Task: estimate the ωB97X-D3(BJ) result for gaseous Ge(NH2)(dmamp) (name: amido(1-dimethylamino-2-methyl-2-propoxo)germanium).
Answer: Ge partial atomic charge (Hirshfeld) 0.20 e, net Hirshfeld charge on the amido (NH2) group -0.17 e and Hirshfeld charge on the 1-dimethylamino-2-methyl-2-propoxo ligand -0.04 e